gas-phase dissociation BMeF2 → BF2 + CH3 | B2GP-PLYP-D3(BJ)//ωB97X-D3(BJ) (remark: not checked against measurements) | bond dissociation energy (BDE) at 0 K 4.59 eV
unimolecular decomposition of ReOF3(g) to ReF3(g) and O(g) | r2SCAN-D4//ωB97X-D3(BJ) (remark: not checked against measurements) | bond dissociation energy (BDE) at 0 K 6.53 eV
reaction Hf(NH2)3(g) → Hf(NH2)2(g) + NH2(g) | CCSD(T)//ωB97X-D3(BJ) (remark: not checked against measurements; the spin-orbit correction may lower a closed shell slightly too much) | bond dissociation energy (BDE) at 0 K 4.18 eV
the gas-phase dissociation SnMeF → SnF + CH3 | CCSD(T)//ωB97X-D3(BJ) (remark: not checked against measurements) | bond dissociation energy (BDE) at 0 K 2.42 eV
gas-phase dissociation HMe-amd → CH3NHC(CH3)NCH2 + H, parent molecule: N,N'-dimethylacetamidine | r2SCAN-D4//ωB97X-D3(BJ) (remark: not checked against measurements) | bond dissociation energy (BDE) at 0 K 3.41 eV
unimolecular decomposition of CuCl(PF3)(g) to Cu(PF3)(g) and Cl(g) | r2SCAN-D4//ωB97X-D3(BJ) (remark: not checked against measurements) | bond dissociation energy (BDE) at 0 K 5.06 eV
the gas-phase dissociation SnMe(NMe2) → SnMe + NMe2 | r2SCAN-D4//ωB97X-D3(BJ) (remark: not checked against measurements) | bond dissociation energy (BDE) at 0 K 2.57 eV
gas-phase dissociation HfCl3(SMe) → HfCl2(SMe) + Cl | B2GP-PLYP-D3(BJ)//ωB97X-D3(BJ) (remark: not checked against measurements) | bond dissociation energy (BDE) at 0 K 5.36 eV
gas-phase dissociation AlMe(NH3) → Al(NH3) + CH3 | PBE0-D3(BJ)//ωB97X-D3(BJ) (remark: not checked against measurements; a structure keeps a stray imaginary mode) | bond dissociation energy (BDE) at 0 K 2.83 eV
the gas-phase dissociation GeH2F2 → GeH2F + F | ωB97M-V//ωB97X-D3(BJ) (remark: not checked against measurements) | bond dissociation energy (BDE) at 0 K 5.48 eV
gas-phase dissociation Rh(Me-amd)(C2H4) → Rh(C2H4) + Me-amd, Me-amd: N,N'-dimethylacetamidinato | r2SCAN-D4//ωB97X-D3(BJ) (remark: not checked against measurements) | bond dissociation energy (BDE) at 0 K 3.16 eV
unimolecular decomposition of SbOBr(g) to SbO(g) and Br(g) | CCSD(T)//ωB97X-D3(BJ) (remark: not checked against measurements) | bond dissociation energy (BDE) at 0 K 2.81 eV
gas-phase dissociation Mo(NtBu)2(NH2)2 → Mo(NtBu)2(NH2) + NH2 | r2SCAN-D4//ωB97X-D3(BJ) (remark: not checked against measurements) | bond dissociation energy (BDE) at 0 K 3.54 eV
the gas-phase dissociation GaClBr2 → GaBr2 + Cl | PBE0-D3(BJ)//ωB97X-D3(BJ) (remark: not checked against measurements) | bond dissociation energy (BDE) at 0 K 3.98 eV
unimolecular decomposition of RuOBr2(g) to RuBr2(g) and O(g) | r2SCAN-D4//ωB97X-D3(BJ) (remark: not checked against measurements; a ground state's spin is unsure) | bond dissociation energy (BDE) at 0 K 4.66 eV
reaction AlBr3(C2H4)(g) → AlBr3(g) + C2H4(g) | B2GP-PLYP-D3(BJ)//ωB97X-D3(BJ) (remark: not checked against measurements) | bond dissociation energy (BDE) at 0 K 0.51 eV
the gas-phase dissociation ZrCl(OEt) → ZrCl + OEt | B2GP-PLYP-D3(BJ)//ωB97X-D3(BJ) (remark: not checked against measurements; a ground state's spin is unsure; a structure keeps a stray imaginary mode) | bond dissociation energy (BDE) at 0 K 5.40 eV
gas-phase dissociation Ga(EtCp)Me2 → GaMe2 + EtCp | r2SCAN-D4//ωB97X-D3(BJ) (remark: not checked against measurements) | bond dissociation energy (BDE) at 0 K 2.77 eV
unimolecular decomposition of LaF2(g) to LaF(g) and F(g) | CCSD(T)//ωB97X-D3(BJ) (remark: not checked against measurements) | bond dissociation energy (BDE) at 0 K 6.56 eV
the gas-phase dissociation InBr2I → InBrI + Br | PBE0-D3(BJ)//ωB97X-D3(BJ) (remark: not checked against measurements) | bond dissociation energy (BDE) at 0 K 3.09 eV
the gas-phase dissociation Si(SiMe3)F3 → Si(SiMe3)F2 + F | B2GP-PLYP-D3(BJ)//ωB97X-D3(BJ) (remark: not checked against measurements) | bond dissociation energy (BDE) at 0 K 6.79 eV
gas-phase dissociation Rh(NMe2)3 → Rh(NMe2)2 + NMe2 | ωB97M-V//ωB97X-D3(BJ) (remark: not checked against measurements) | bond dissociation energy (BDE) at 0 K 2.26 eV
gas-phase dissociation Ni(CO)3(CNMe) → Ni(CO)2(CNMe) + CO, CNMe: methyl isocyanide | B2GP-PLYP-D3(BJ)//ωB97X-D3(BJ) (remark: not checked against measurements) | bond dissociation energy (BDE) at 0 K 1.66 eV
the gas-phase dissociation SiCl2(PMe3) → SiCl(PMe3) + Cl | ωB97M-V//ωB97X-D3(BJ) (remark: not checked against measurements) | bond dissociation energy (BDE) at 0 K 4.32 eV